Computed values

r²SCAN run on CuGe₄Ho₂O₁₂ in P-1 finished: effective density of valence states at 300 K = 2e+20 per cm³, distance to the next valence band of its spin = 0.45 eV, distance to the valence top of the other spin = 0.21 eV
r²SCAN run on Ir₄MgTh in F-43m finished: permittivity at 633 nm (ε1) = -5.2, permittivity at 633 nm (ε2) = 34
r²SCAN run on Ca2CuAu in Amm2 finished: formation energy = -0.49 eV per atom
r²SCAN run on Fe₃IrSi₄ in R3 finished: bulk modulus = 195 GPa
r2SCAN+rVV10 run on BO₃Sb in Cc finished: electron mass within layers = 2.2 m_e, electron density of states mass = 2.6 m_e, effective density of conduction states at 300 K = 1.1e+20 per cm³, distance to the next conduction band = 0.96 eV, hole mass = 1.3 m_e, hole mass within layers = 1.5 m_e
r²SCAN run on Mn3Pd4Zn in I4/mmm finished: resistivity times mean free path along worst axis = 67.6 ×10⁻¹⁶ Ω m²
HSE06 run on InAlTe3 in P21/c finished: calculated least direct gap = 1.36 eV, calculated band gap with spin-orbit coupling = 1.14 eV, calculated least direct gap with spin-orbit coupling = 1.14 eV
r²SCAN run on FeGaMnRu in Cm finished: mean Bader basin volume (Mn) = 10.8 Å³, mean Bader basin volume (Fe) = 11.9 Å³, mean Bader basin volume (Ru) = 17.5 Å³, mean Bader basin volume (Ga) = 12.5 Å³
r²SCAN run on GaLi₄O₆Rh in C2 finished: nearest neighbours (Rh–O) = 1.95 Å, nearest neighbours (Ga–O) = 1.98 Å, nearest neighbours (Li–O) = 2.04 Å
r2SCAN + spin-orbit coupling run on tritin tetroxide in Pbam finished: r2SCAN gap with the coupling = 1.33 eV; vs experiment: Sn3O4 (phase not stated): band gap 2.9 eV (approximate value)
r²SCAN run on In₂RhSm in Cmcm finished: field gradient Vzz (Rh) = 7.53 ×10²¹ V/m², field gradient's asymmetry (Rh) = 0.60, field gradient Vzz (In) = 8.23 ×10²¹ V/m², field gradient's asymmetry (In) = 0.22, quadrupole coupling size (In) = 154 MHz, highest NQR line (In) = 25.5 MHz
r²SCAN run on AsMgPd in F-43m finished: states at the Fermi level per eV per atom of its element (Pd 4d) = 0.35, states at the Fermi level per eV per atom of its element (As 4s) = 0.046, states at the Fermi level per eV per atom of its element (As 4p) = 0.79
r²SCAN run on Zr3TiNb3N8 in R-3m finished: states at the Fermi level = 0.42 per eV per atom
r²SCAN run on CEr₅Ge₃ in P6₃/mcm finished: volume = 21.5 Å³ per atom
r²SCAN run on GaMn₈Ti₃ in Cm finished: log moment slope with log volume = 1.96, hydrostatic bulk modulus = 70.9 GPa
r²SCAN run on Ba3In4Ge4 in Immm finished: field gradient Vzz (In) = -4.35 ×10²¹ V/m², field gradient's asymmetry (In) = 0.68, quadrupole coupling size (In) = 81.2 MHz, highest NQR line (In) = 13.0 MHz
r²SCAN run on CuPdSn₂ in P-3m1 finished: quadrupole coupling size (Cu) = 25.8 MHz, highest NQR line (Cu) = 12.9 MHz, field gradient Vzz (Sn) = 5.00 ×10²¹ V/m², field gradient's asymmetry (Sn) = 0.00
r²SCAN run on Ag₄AlGa₃La₂ in P-4m2 finished: width of hyperbolic range = 0.00 eV, mean interband ε2 from 800 to 2500 nm = 30
r²SCAN run on CuO₃Ta in Pnma finished: elastic constant (C11) = 249 GPa, elastic constant (C12) = 96.9 GPa, elastic constant (C13) = 187 GPa, elastic constant (C22) = 386 GPa, elastic constant (C23) = 127 GPa, elastic constant (C33) = 354 GPa
r²SCAN run on CsS₈Sc₅ in C2/m finished: electron effective mass = 1.30 electron masses
r²SCAN run on BiCuF₂S in Cmcm finished: elastic constant (C44) = 33.8 GPa, elastic constant (C55) = 27.2 GPa, elastic constant (C66) = -0.5 GPa
r2SCAN+rVV10 run on SSe₅Sn₆ in C2/m finished: elastic constant (C46) = 22.7 GPa
r²SCAN run on CaF₆MgSr in P-31c finished: mean Bader charge (Sr) = 1.75 e, mean Bader charge (Ca) = 1.67 e, mean Bader charge (Mg) = 1.79 e, mean Bader charge (F) = -0.87 e
r²SCAN run on Ag₂CuF₅ in Pbam finished: calculated whole band gap of the insulating spin = 2.56 eV
r²SCAN run on Hf₆In₂Ru in P-62m finished: volume = 21.2 Å³ per atom
r²SCAN run on Ir₄NiRu in Pmmm, 193Ir Mössbauer spectroscopy finished: mean isomer shift against Ir metal = 0.51 mm/s
r²SCAN run on AgEuF₆Fr₂ in Fm-3m finished: electron density of states mass = 12 m_e, effective density of conduction states at 300 K = 9.9e+20 per cm³, distance to the next conduction band of its spin = 3.24 eV, hole mass = 2.2 m_e, hole density of states mass = 3.6 m_e, effective density of valence states at 300 K = 1.7e+20 per cm³
r²SCAN run on Al₃Ca₂Cr in P6₃/mmc finished: volume = 21.4 Å³ per atom
r²SCAN run on C₂ScTa in R-3m finished: unscreened plasma energy of free electrons = 3.72 eV, least unscreened plasma energy over polarisations = 3.56 eV, lowest plasmon = 17.61 eV, sunlight absorbed by an opaque piece = 51 %, daylight through a 10 nm film = 31 %, width of hyperbolic range = 0.00 eV
r²SCAN run on Mn₄RhZr₅ in P4/mmm finished: mean Bader charge (Zr) = 1.03 e, mean Bader charge (Mn) = -0.89 e, mean Bader charge (Rh) = -1.62 e
r2SCAN+rVV10 run on Ru2TeSe3 in Pm finished: plasma frequency = 0.96 eV, rms Fermi velocity = 2.09 ×10⁵ m/s, resistivity times mean free path = 148 ×10⁻¹⁶ Ω m², lowest plasma frequency = 0.76 eV, highest plasma frequency = 1.20 eV, resistivity times mean free path along best axis = 111 ×10⁻¹⁶ Ω m²
r²SCAN run on Ge₂Mg₂Ru in C2/m finished: mean interband ε2 from 800 to 2500 nm = 30